First-principles data

According to PET-OMat, Reuss's bound at 300 K, on a structure that the potential relaxed and DFT didn't, LiNi4O5 (I4/m) has a Reuss bulk modulus at room temperature from a machine-learning interatomic potential of 139.4 GPa.

According to a learned potential, Reuss's bound at 300 K, on a structure that the potential relaxed and DFT didn't, YbLuNi2 (Fm-3m) has a Reuss bulk modulus at room temperature from a machine-learning interatomic potential of 90.6 GPa.

According to a learned potential, Reuss's bound at 300 K, on a structure that the potential relaxed and DFT didn't, Li2Ti3CuBi3 (P6_3/mcm) has a Reuss bulk modulus at room temperature from a machine-learning interatomic potential of 67.8 GPa.

At the PET-OMat, Reuss's bound at 300 K (on a structure that the potential relaxed and DFT didn't) level, Th3GeC (Cmcm) shows a Reuss bulk modulus at room temperature from a machine-learning interatomic potential of 73 GPa.

According to PET-OMat, Reuss's bound at 300 K (on a structure that the potential relaxed and DFT didn't), Zn2NiGeO5 (Cm) has a Reuss bulk modulus at room temperature from a machine-learning interatomic potential of 136 GPa.

At the a learned potential, Reuss's bound at 300 K, on a structure that the potential relaxed and DFT didn't level, Cu2S (P4_32_12) shows a Reuss bulk modulus at room temperature from a machine-learning interatomic potential of 88.2 GPa.

At the a learned potential, Reuss's bound at 300 K, on a structure that the potential relaxed and DFT didn't level, GdCo4B4 (P4_2/n) shows a Reuss bulk modulus at room temperature from a machine-learning interatomic potential of 205.1 GPa.

At the a learned potential, Reuss's bound at 300 K, on a structure that the potential relaxed and DFT didn't level, LiNi2FeO4 (I4/mmm) shows a Reuss bulk modulus at room temperature from a machine-learning interatomic potential of 176.1 GPa.

According to a learned potential, Reuss's bound at 300 K, on a structure that the potential relaxed and DFT didn't, Mn3BN (Cmcm) has a Reuss bulk modulus at room temperature from a machine-learning interatomic potential of 184 GPa.

At the a learned potential, Reuss's bound at 300 K, on a structure that the potential relaxed and DFT didn't level, MgTcB4 (Pbam) shows a Reuss bulk modulus at room temperature from a machine-learning interatomic potential of 204.3 GPa.

At the a learned potential, Reuss's bound at 300 K, on a structure that the potential relaxed and DFT didn't level, Zr5Pb3N (P6_3/mcm) shows a Reuss bulk modulus at room temperature from a machine-learning interatomic potential of 119.1 GPa.

According to a learned potential, Reuss's bound at 300 K, on a structure that the potential relaxed and DFT didn't, Tb3Rh2Pd2In (P4/mmm) has a Reuss bulk modulus at room temperature from a machine-learning interatomic potential of 107.5 GPa.

At the PET-MAD, Reuss's bound at 300 K (on a structure that the potential relaxed and DFT didn't) level, LaRuPO (P4/nmm) shows a Reuss bulk modulus at room temperature from a machine-learning interatomic potential of 94 GPa.

At the a learned potential, Reuss's bound at 300 K, on a structure that the potential relaxed and DFT didn't level, BaLa12Ru4 (Im-3) shows a Reuss bulk modulus at room temperature from a machine-learning interatomic potential of 27 GPa.

According to a learned potential, Reuss's bound at 300 K, on a structure that the potential relaxed and DFT didn't, YPdSi (Pnma) has a Reuss bulk modulus at room temperature from a machine-learning interatomic potential of 119.2 GPa.

At the a learned potential, Reuss's bound at 300 K, on a structure that the potential relaxed and DFT didn't level, Li7Cr2O6F3 (C2/m) shows a Reuss bulk modulus at room temperature from a machine-learning interatomic potential of 93.2 GPa.

According to a learned potential, Reuss's bound at 300 K, on a structure that the potential relaxed and DFT didn't, LaPdGe (Imm2) has a Reuss bulk modulus at room temperature from a machine-learning interatomic potential of 84.9 GPa.

At the PET-OMAD, Reuss's bound at 300 K (on a structure that the potential relaxed and DFT didn't) level, antiperovskite Ni3InN shows a Reuss bulk modulus at room temperature from a machine-learning interatomic potential of 183 GPa.

At the a learned potential, Reuss's bound at 300 K, on a structure that the potential relaxed and DFT didn't level, Nd2LuC6 (I4/mmm) shows a Reuss bulk modulus at room temperature from a machine-learning interatomic potential of 104.9 GPa.

At the PET-OMAD, Reuss's bound at 300 K, on a structure that the potential relaxed and DFT didn't level, LiCu2Zn3 (P-3m1) shows a Reuss bulk modulus at room temperature from a machine-learning interatomic potential of 86.5 GPa.

At the a learned potential, Reuss's bound at 300 K, on a structure that the potential relaxed and DFT didn't level, Ca3Zn4Ga7 (Immm) shows a Reuss bulk modulus at room temperature from a machine-learning interatomic potential of 50.8 GPa.

According to a learned potential, Reuss's bound at 300 K, on a structure that the potential relaxed and DFT didn't, Ni3Ga3Si4 (Im-3m) has a Reuss bulk modulus at room temperature from a machine-learning interatomic potential of 132.4 GPa.

According to a learned potential, Reuss's bound at 300 K, on a structure that the potential relaxed and DFT didn't, Na2MnTeO6 (R3) has a Reuss bulk modulus at room temperature from a machine-learning interatomic potential of 77.8 GPa.

According to PET-OMat, Reuss's bound at 300 K, on a structure that the potential relaxed and DFT didn't, LaRhAlSi2 (I4mm) has a Reuss bulk modulus at room temperature from a machine-learning interatomic potential of 96.6 GPa.

At the a learned potential, Reuss's bound at 300 K, on a structure that the potential relaxed and DFT didn't level, SrNi12B6 (R-3m) shows a Reuss bulk modulus at room temperature from a machine-learning interatomic potential of 172.5 GPa.

At the a learned potential, Reuss's bound at 300 K, on a structure that the potential relaxed and DFT didn't level, Li2CrO2F (P-3m1) shows a Reuss bulk modulus at room temperature from a machine-learning interatomic potential of 105.3 GPa.

According to a learned potential, Reuss's bound at 300 K, on a structure that the potential relaxed and DFT didn't, Ba4Sn3 (I-43d) has a Reuss bulk modulus at room temperature from a machine-learning interatomic potential of 24.6 GPa.

At the PET-OMat, Reuss's bound at 300 K (on a structure that the potential relaxed and DFT didn't) level, NdOs2B2 (Fddd) shows a Reuss bulk modulus at room temperature from a machine-learning interatomic potential of 184 GPa.

According to a learned potential, Reuss's bound at 300 K, on a structure that the potential relaxed and DFT didn't, Mg2Ir5B2As (P4/mbm) has a Reuss bulk modulus at room temperature from a machine-learning interatomic potential of 223.1 GPa.

According to PET-OMAD, Reuss's bound at 300 K (on a structure that the potential relaxed and DFT didn't), LiSrP (P6_3/mmc) has a Reuss bulk modulus at room temperature from a machine-learning interatomic potential of 41 GPa.

At the PET-OMAD, Reuss's bound at 300 K (on a structure that the potential relaxed and DFT didn't) level, Nb2C (P-3m1) shows a Reuss bulk modulus at room temperature from a machine-learning interatomic potential of 184 GPa.

At the PET-MAD, Reuss's bound at 300 K, on a structure that the potential relaxed and DFT didn't level, Lu2Ni3B6 (Cmmm) shows a Reuss bulk modulus at room temperature from a machine-learning interatomic potential of 157.2 GPa.